When the point defect Cu_{Ag} in SrAg₂GaGe in I4mm (1 in 10) is calculated with r2SCAN, the substitution energy is 0.06 eV.
When Cd₂Hg₄Se₅S in P1 is calculated with r2SCAN, the density is 6.981 g/cm³, the mean distance to the nearest neighbour is 2.622 Å, the lattice constant a is 7.507 Å, the lattice constant b is 7.508 Å, the lattice constant c is 7.519 Å and the mean distance from Se to its 4 nearest neighbours is 2.671 Å.
We ran GAM on MnCoAl₂ in Fm-3m and found that its density of states within about 0.4 eV of the Fermi level is 0.635 states/eV per atom, its spin polarisation near the Fermi level is -42.03 % and its largest spin moment on one atom is 3.493 μB.
We ran HISS on Y₂Co₂Zn(1 0 0) surface in Immm (8.1 Å film) and found that its density of states within about 0.2 eV of the Fermi level is 0.362 states/eV per atom.
We ran r2SCAN on spinel zinc aluminum selenide and found that its shear modulus (Hill average) is 39.33 GPa, its Young's modulus (Hill average) is 100.7 GPa, its elastic constant C11 is 105.7 GPa, its elastic constant C12 is 61.48 GPa, its elastic constant C44 is 57.80 GPa and its Poisson's ratio (Hill average) is 0.280.
When FeCoPtNi(1 0 0) surface in I-4m2 (5.5 Å film) is calculated with r2SCAN, the work function is 4.75 eV.
When Mo substituting for V (8-fold site) in V5CAs3 in P63/mcm (1 in 20) is calculated with PBEsol, the density of states within about 0.4 eV of the Fermi level is 0.854 states/eV per atom.
When YZr₃C₂S₂(11-20) surface in P3m1 (5.2 Å film) is calculated with PBEsol, the density of states within about 0.2 eV of the Fermi level is 0.625 states/eV per atom.
When the point defect Pb_{Na} (site 2 of 2) in Na₂TaBiO₆ in R3 (1 in 8) is calculated with r2SCAN, the substitution energy is 1.46 eV.
When Hf₄TaSSe₉ in P1 is calculated with r2SCAN, the density of states within about 0.4 eV of the Fermi level is 0.251 states/eV per atom.
When ScRuNiSi₂(1 0 0) surface in I-4m2 (11.5 Å film) is calculated with PBEsol, the work function is 4.52 eV.
We ran r2SCAN on ordered In₀.₄Al₀.₆As(0 1 0) surface in Cm (4.1 Å film) and found that its surface energy is 0.58 J/m2.
We ran TM on Hf₅ZrSn₂Ge in Amm2 and found that its energy of formation is -0.60 eV/atom.
We ran LDA on zinc-blende aluminum nitride and found that its bulk modulus is 203 GPa. Measurements on AlN (wurtzite, P63mc) find a bulk modulus of 210 GPa (300 K, adiabatic, derived from single-crystal stiffnesses).
We ran HSE06 on MnCu₄S₅(1 0 0) surface in I-4 (12.1 Å film) and found that its work function is 6.06 eV.
When Al substituting for In in Sc3Pd2In3 in P-62m (1 in 9) is calculated with r2SCAN, the substitution energy is 0.18 eV.
When a (100) surface slab of iron digermanide (about 9 Å thick, with Si for the outermost Ge) is calculated with r2SCAN, the density of states within about 0.2 eV of the Fermi level is 0.495 states/eV per atom, the spin polarisation near the Fermi level is -24.02 % and the largest spin moment on one atom is 2.338 μB.
When Hf₂Ta₂Te₃SSe₄ in Cm is calculated with rev-vdW-DF2, the density of states within about 0.4 eV of the Fermi level is 0.431 states/eV per atom and the energy of mixing from HfTaS2Se2 and HfTaTe2Se2 in the P2/m structure is 4.504 meV/atom.
When Ru₂Ni₇PtPd₂ in I4mm is calculated with PBEsol, the volume is 12.0 Å³/atom.
When TiCr₂S₆ in C2/m is calculated with r2SCAN+rVV10 (remark: doubtful: it includes the strain energy of another functional's geometry), the energy of formation is -1.06 eV/atom.
When the neutral point defect Ta_{V} in Ta₄V₃ in P6/mmm (28-atom cell) is calculated with r2SCAN (remark: doubtful: the result may have an error that comes from the set-up or the analysis), the mean outward shift of the defect site's first shell of neighbours is 0.063 Å.
When FeCoPt₂(1 0 0) surface in I4/mmm (5.7 Å film) is calculated with BEEF-vdW, the net moment is 1.51 μB/atom.
We ran r2SCAN on N substituting for O (2-fold site) in BaO8Cl2 in Fddd (1 in 32) and found that its substitution energy is 4.55 eV.
When Sc6Zn5Si in Cmmm is calculated with PET-OMAD-S (machine-learned potential), the lowest optical phonon at the zone centre (negative if imaginary) is 59.87 cm⁻¹.